Computed values

Sr2NiGa5Si (Cmcm) | r²SCAN | mean atomic volume 20.1 Å³/atom